Crystal	Case	Theory	E_vac − E_VBM [eV]
phenacite-type Ge3N4 (0001) surface	slab thickness = 6.2 Å	DFT (PBEsol)	6.26